Simulation summary

cubic Mn3Ge (space group Pm-3m, cubic), Si_Ge, x_Si = 12.5% | GGA-PBEsol | density of states within about 0.4 eV of the Fermi level: 1.081 states/eV per atom | spin polarisation near the Fermi level: 47.34 % | net spin moment of the cell: 40.4 μB | largest spin moment on one atom: 1.713 μB